Simulation summary

RuTaTe4 in No. 31 by r2SCAN+rVV10 => density of states at the Fermi energy 0.45 per eV per atom
Bi3Mg2Ni3V in No. 9 by DFT-r2SCAN => cell volume per atom 19.1 A^3/atom
Al3IrNi2Ti3 in No. 189 by DFT-r2SCAN => magnetic moment at the Ti site 0.28 μ_B, magnetic moment at the Ni site 0.27 μ_B, magnetic moment at the Ir site 0.05 μ_B
Ca2HoO6Ta in No. 14 by GW (G0W0 from r2SCAN) (remark: 4f levels left out) => calculated min. direct gap 6.45 eV, QP weight at the VBM 0.77, Z_CBM 0.82, calculated E_gap with SO coupling 6.32 eV, calculated Eg^dir (with SOC) 6.34 eV
AgBr5HgK in No. 15 by r2SCAN+rVV10 => plasma frequency 1.36 eV, Fermi velocity vF (rms) 3.21 ×10⁵ m/s, ρ0λ product 88.7 ×10⁻¹⁶ Ω m², ωp,min 0.47 eV, highest plasma frequency ωp in any direction 1.91 eV, ρλ product along the best axis 47.7 ×10⁻¹⁶ Ω m²
BiIn4 in No. 12 by r2SCAN+rVV10 (remark: metallic, and in good metals electrons carry most of the heat) => Pugh's ratio B/G 6.56, longitudinal sound velocity 2.50 km s⁻¹, transverse sound velocity 0.89 km s⁻¹, vm 1.01 km s⁻¹, Debye temperature (ΘD) 100 K, minimum lattice contribution to the thermal conductivity 0.26 W/(m K)
Br6Cd2LiTl in No. 15 by r2SCAN+rVV10 => per-atom electron population of the occupied Tl(6s) states 2.0, occupied Tl 6s band centre relative to the VBM -3.38 eV, per-atom electron population of the occupied Tl(6p) states 0.8, per-atom electron population of the occupied Cd(4d) states 10, occupied Cd 4d band centre relative to the VBM -7.81 eV, per-atom electron population of the occupied Br(4p) states 5.6
Bi2In2PtSe2 in No. 12 by r2SCAN+rVV10 => single-crystal elastic constant C11 96.0 GPa, single-crystal elastic constant C12 42.3 GPa, single-crystal elastic constant C13 43.2 GPa, single-crystal elastic constant C22 81.2 GPa, single-crystal elastic constant C23 33.5 GPa, single-crystal elastic constant C33 106 GPa